Calculations on AlMgSi in Pnma (J ⟂ [100] within the (011) surface plane, single crystal, Fuchs-Sondheimer-type diffuse surfaces with p = 0) with r2SCAN + a Boltzmann size-effect model (remark: not checked against measurements; its bulk resistivity comes from a calculation that missed its lab check) yield a thin-film resistivity at 295 K and 5 nm thickness of 23.7 μΩ-cm, a thin-film resistivity at 295 K and 10 nm thickness of 17.0 μΩ-cm and a thin-film resistivity at 295 K and 20 nm thickness of 13.3 μΩ-cm.
With PBEsol on rescaled r2SCAN geometries, we obtain for a suspended (111)-oriented film, 2.3 nm in thickness, of Al in Fm-3m (d = 10 ML, current parallel to [1-21], T = 300 K) (remark: not checked against measurements) a width-normalized ballistic conductance at ΔEF = -0.2 eV of 36.3 G₀/nm, a width-normalized ballistic conductance at ΔEF = -0.1 eV of 37.1 G₀/nm, a width-normalized ballistic conductance at ΔEF = +0.1 eV of 35.6 G₀/nm and a width-normalized ballistic conductance at ΔEF = +0.2 eV of 38.1 G₀/nm.
Calculations on the reaction AlH2(Cp)* → AlH(Cp)* + H* on Al/Co-terminated CoAl(110) with optB88-vdW//rev-vdW-DF2 (remark: this method puts whole depositions too far uphill) yield a ΔEr (each adsorbed species calculated separately) of 0.01 eV.
Calculations on a Zn atom (bonded to 3 O; to 4 O without the defect; 2.28 Å from the defect) at an O vacancy (charge 0; the missing O was bonded to 2 Ga and 2 Zn; nearest metals Ga at 1.4 Å, Zn at 1.6 Å, Zn at 2.3 Å, Ga at 2.4 Å and Zn at 3.5 Å) in amorphous InGaZnO4 with DFT (r2SCAN) (remark: such values missed their lab check; a learned potential made the glass) yield a zinc-67 quadrupolar coupling C_Q of 49.2 MHz and an electric field gradient asymmetry parameter of 0.61.
With HSE06 on r2SCAN geometries, we obtain for an O atom (bonded to 3 Ga at 1.85 to 1.98 Å) in amorphous ternary oxide containing gallium and zinc in a mole ratio of 5 to 1 (melt-quench model no. 1, without defects) (remark: such values missed their lab check; a learned potential made the glass; the sign means little, as η is near 1) a C_Q (e²qQ/h) of ¹⁷O of 4.47 MHz.
Calculations on the second intermediate in the aqueous cleavage of the Si-N bond of SiH(NH2)2-NHSiH3 (a cluster model of hydrogen-rich nitride or polysilazane) by OH⁻ (3 further explicit waters, etchant at 1 mol/L, associative path; at this point: adduct) with B3LYP-D4/C-PCM yield an internuclear distance of the scissile Si–N bond to the leaving group of 2.201 angstrom, a new Si–O bond length of 1.733 angstrom and an angle between the newly formed bond and the leaving-group bond of 173 degrees.
Calculations on La substituting for Hf at a (011)-oriented head-to-tail 90° domain wall in ferroelectric orthorhombic Hf0.5Zr0.5O2 (Pca21) (a twin that exchanges b and c, by the operation (a,c,b), cations ordered in planes that alternate along a, charge -1, defect at (0, 0, 0) of the non-polar parent's cell, one defect per 75 Å² of wall) with LDA on r2SCAN+rVV10 geometries (remark: not checked against measurements; the periodic cell distorts the wall's potential step; uncorrected for its images' field, which can attract the wall) yield an absolute domain-to-domain energy difference of the defect of 0.001 eV.
With PBEsol + Boltzmann transport, we obtain for NbRh3 in P63/mmc (remark: the same calculation in r2SCAN missed its lab check) an electrical resistivity due to phonon scattering at 373 K, current along a of 13.3 μΩ-cm, a phonon-limited electrical resistivity along c at 373 K of 12.0 μΩ-cm and an orientationally averaged phonon-limited resistivity at 373 K of 12.8 μΩ-cm.
With DFT (r2SCAN), we obtain for the fcc Rh(111) / 4 atomic planes of CsCl-type RuAl(110) / fcc Rh(111) junction (stacked bottom to top, 10:5:10 surface unit cells, max. strain 3.2%, parallel close-packed directions, aligned electrodes) (remark: this method missed its lab check; an idealized interface; it has moments that may be an artifact) a work of adhesion between the RuAl and the upper Rh of 4.44 J/m².
With harmonic transition-state theory on optB88-vdW//rev-vdW-DF2, we obtain for the dissociation step *CH3NC(CH3)(O)NCH3 → *CH3NC(CH3)O + *CH3N on the (111) facet of Ir (remark: the same calculation in rev-vdW-DF2 missed its lab check on barriers) a base-10 logarithm of the forward reaction rate constant in s⁻¹ at 200 °C of 10.4, a base-10 logarithm of the forward reaction rate constant in s⁻¹ at 300 °C of 10.9, a base-10 logarithm of the forward reaction rate constant in s⁻¹ at 400 °C of 11.3 and a lg(k_rev/s⁻¹) at 300 °C, site-normalised, unit coverages of -5.0.
Calculations on gaseous Pt(MeCp)HMe2 with ωB97M-V//PBE0-D3(BJ) yield a ground-state spin multiplicity, M = 2S + 1 of 1.
With DFT (PBEsol), we obtain for NbLiO3 in R3c (structure type LiNbO3, tensile axis ∥ [10-10], other σij = 0) a true stress at 12.5% elongation of 8.50 GPa.
Calculations on SF6 adsorbed on the clean NiAl(110) surface (molecular adsorption, coverage 1.08 nm⁻²) with r2SCAN+rVV10 (remark: at best metastable, as a reacted form is lower in r2SCAN+rVV10) yield a net atoms-in-molecules (Bader) charge on the adsorbate of -0.05 e and a Φ(with adsorbate) − Φ(without adsorbate) of -0.08 eV.
Calculations on the etch step *RuBr + *Br → RuBr2(g) (the Ru is an adatom, and takes Br from the terrace) on Ru(0001) + 1.0 Br nm⁻² (terrace) (1.01 nm² surface cell) with r2SCAN+rVV10 yield a zero-point correction to the activation barrier of 0.00 eV.
Calculations on the etch step (*Si)SiBr3 → *SiBr + SiBr2(g) (SiBr2 leaving; once the site has reacted with 2 HBr) on Si(100)-(2×1), with one H on each dimer atom (1.18 nm² cell) with r2SCAN+rVV10 (remark: not checked against measurements; may include the relief of strain in an etched pit) yield a reaction energy (to the adsorbed products, before desorption) of 1.31 eV.
With DFT (r2SCAN), we obtain for chlorine solute at the Σ11[1-10](113) symmetrical tilt grain boundary in face-centered cubic rhodium (solute on the most highly compressed Rh site, 0.84 nm² of boundary per solute atom) (remark: this method missed its lab check) an energy change on moving the solute from a substitutional site in bulk Rh to the segregation site of -0.05 eV.
Calculations on the Cu(P(CH3)3) fragment adsorbed on the (111) surface of copper with rev-vdW-DF2 (remark: this method missed its lab check) yield an energy of formation from Cu(s), CH4(g), PH3(g) and H2(g) of 0.52 eV.
With r2SCAN+rVV10, we obtain for a vacuum-separated HfO2 (100) slab containing 6 cation planes and constructed from the antipolar orthorhombic structure (space group Pbca) (indexed with a = 10.0 Å, b = 5.2 Å, c = 5.0 Å, coverage of 3 H2O per 26 Å² on each surface) (remark: not checked against measurements) an energy measured from the monoclinic (P21/c) bulk and a reservoir of free H2O at 0 K of -112.3 meV per cation and an E(parent bulk) − E(monoclinic P21/c bulk) of 24.0 meV per cation.
With hybrid DFT (HSE06), we obtain for a platinum interstitial defect in alpha-quartz SiO2 in P3_221 (atoms exchanged with reservoirs of the pure elements) (remark: a lower state may be missing; a hybrid suits this metal reservoir poorly; not checked against measurements) an E_form (EF at midgap) of 4.77 eV, a favoured charge state with the Fermi energy at the middle of the band gap of 0.00 e, a formation energy at the VBM for charge state +2 of -0.49 eV, a formation energy at the VBM for charge state +1 of 1.18 eV, a formation energy at the VBM for charge state 0 of 4.77 eV and a formation energy at the VBM for charge state -2 of 17.28 eV.
Calculations on a Ga atom (bonded to 4 O at 1.85 to 1.89 Å) (the higher in coupling of 2 such) in am-Ga2O3 (melt-quench model no. 1, without defects) with DFT (r2SCAN) (remark: such values missed their lab check; a learned potential made the glass; the sign means little, as η is near 1) yield a ⁷¹Ga QCC (C_Q) of 10.6 MHz and an electric field gradient asymmetry parameter of 0.90.
Calculations on wurtzite-type GaN with scandium on 33.3% of the cation sites, segregated to every second (0001) plane (stress-free Ga32Sc16N48 supercell, lowest-barrier unconstrained polarization reversal pathway found in 48 f.u.) with DFT (LDA) (remark: not checked against measurements) yield a polarisation switching barrier of 87.5 meV per formula unit.
With rev-vdW-DF2, we obtain for Al(C2H5)F on Al-terminated gamma-TiAl(110) a net QTAIM charge on the adsorbate of -0.58 e, a work-function difference between the surface with and without the adsorbate, one adsorbate per 1.37 nm² of 0.00 eV and an upper end of the adsorbate's harmonic vibrational spectrum of 2970 cm⁻¹.
Calculations on the gas-phase reaction Hf(MeCp)2Me(OMe) + HF → Hf(MeCp)2MeF + MeOH with r2SCAN-D4//PBE0-D3(BJ) (remark: not checked against measurements; the reactants first form a complex; the barrier from the reactants' complex may be much higher) yield a ΔH^‡ at 298 K for one step, referenced to isolated reactants of -30.1 kJ mol⁻¹.
With HSE06 (relaxed in HSE06), we obtain for N on O's site in amorphous In-Ga-Zn oxide (In:Ga:Zn = 1:1:2) (mean over sites) (remark: a learned potential made the glass; not checked against measurements, and a related check on crystals missed) a (+/0) thermodynamic transition level below the conduction band edge of 1.10 eV, a (0/-) thermodynamic transition level below the conduction band edge of 1.06 eV, a (+/-) thermodynamic transition level above the valence band edge of 1.48 eV, a (+/0) thermodynamic transition level above the valence band edge of 1.45 eV and a (0/-) thermodynamic transition level above the valence band edge of 1.49 eV.